ordered Ge0.05Si0.95C in #6 by hybrid DFT (HSE06) → computed band gap including spin-orbit coupling 3.10 eV
RuPtBi6 in #31 by DFT (r2SCAN) → magnetic moment per atom 0.00 μB per atom